Calculated properties

ZB indium(III) phosphide, Se–Be complex (SeP–BeIn) / hybrid DFT (HSE06) (remark: shallow levels aren't counted) / only thermodynamically stable charge state: 0 e
(110) ScSnTi2 surface in No. 63, Sc-terminated, with Sn beneath / DFT (r2SCAN) / vacuum work function: 3.30 eV
Ba5Cr5O14 in No. 164 / DFT (r2SCAN) / computed total gap width in the non-metallic spin channel: 2.42 eV
BiTeI (bismuth telluride iodide) in No. 11, Pr substitutional on Bi (PrBi), chemical potentials set by the host's decomposition products / r2SCAN+rVV10 with HSE06 band edges / formation energy in the 0 charge state with the Fermi level at the valence band maximum: 0.72 eV